DFT results

compound & space group & case & functional & electrical resistivity in the T → 0 limit [μΩ·cm] & residual resistivity per unit defect concentration [μΩ cm per % of sites] \\
\hline
TiSi$_2$ (titanium disilicide) & Fddd, orthorhombic & random distribution of Ag on the Ti sublattice, 2.9 per 100 lattice sites, or 9% of the Ti sites, atoms at rest, averaged over directions & LDA + Kubo-Greenwood on PBEsol geometries & 122 & 43 \\